When InGa3PAs3 (#160) (+3% uniaxial strain along [1-100], other dimensions held) is calculated with PBEsol (remark: without LO-TO splitting), the highest-frequency Γ mode without LO–TO splitting is 318 cm-1.

We ran PET-OMAD-S (machine-learned potential) on SiGe (#156) (at 6 GPa) and found that its lowest zone-centre optic mode frequency (negative when imaginary) is 51.17 cm-1.